{"formula": "L12 Ni3Mn", "xc": "DFT-PBEsol", "phonon-limited electrical resistivity at room temperature in the lowest-resistivity direction [μΩ cm]": 5.82, "average current spin polarisation with electron–phonon scattering alone [%]": 62, "abs(mean current spin polarization), e–ph scattering only [%]": 62, "phonon-limited current spin polarization P, maximized over direction [%]": 62}
{"formula": "ordered Sb2Te0.5S2.5", "sg": "Pmn21", "xc": "r2SCAN+D4, without spin-orbit coupling, over all directions", "average electron effective mass [mₑ]": 0.51}
{"formula": "IrV6Si", "sg": "F4132", "xc": "DFT (r2SCAN)", "average volume per atom [Å³ per atom]": 13}
{"formula": "BiNaSe2", "sg": "C2/c", "xc": "r2SCAN+rVV10", "bulk elastic modulus [GPa]": 27}
{"formula": "ZnLi6O4", "sg": "P42/nmc", "xc": "DFT (r2SCAN)", "magnetic moment [μ_B/atom]": 0.0}
{"formula": "ScO", "sg": "Pmmn", "xc": "DFT (r2SCAN)", "magnetic moment [μ_B/atom]": 0.0}
{"formula": "NiNb8PTe8", "sg": "P21212", "xc": "r2SCAN+rVV10", "maximum Drude plasma frequency [eV]": 3.04, "plasma frequency anisotropy ωp,max/ωp,mid": 5.7}
{"formula": "SnPd5Ge2", "sg": "I4/mcm", "xc": "DFT (r2SCAN)", "magnetic moment [μ_B/atom]": 0.0}
{"formula": "AlZnRb2As2Br", "sg": "Cmme", "xc": "DFT (r2SCAN)", "bulk elastic modulus [GPa]": 28}
{"formula": "MnNiAg2O4", "sg": "P2/m", "case": "temperature: 300", "xc": "Boltzmann equation in r2SCAN+U", "mean relative phonon linewidth at room temperature (BTE, r2SCAN+U) [%]": 0.85, "relative contribution of phonon coherences to the lattice thermal conductivity at room temperature (BTE, r2SCAN+U) [%]": 0.80}
{"formula": "Zr4ZnN6", "sg": "C2/m", "xc": "DFT-PBEsol", "formation enthalpy [eV/atom]": -1.4}
{"formula": "3R-AlAgO2", "case": "carriers: electrons", "xc": "PBEsol, with HSE06's band energies", "μe (best axis, full e–ph matrix elements) [cm²/Vs]": 240, "μn in the basal plane of a hexagonal, trigonal or tetragonal structure [cm²/Vs]": 84, "c-axis electron mobility [cm²/Vs]": 240, "n-type weighted mobility μn(md*/m0)^(3/2) [cm²/Vs]": 71, "electron transport lifetime τtr [fs]": 42, "magnitude of the Seebeck coefficient at an electron concentration of 10¹⁸ cm⁻³ in that model [μV K⁻¹]": 390}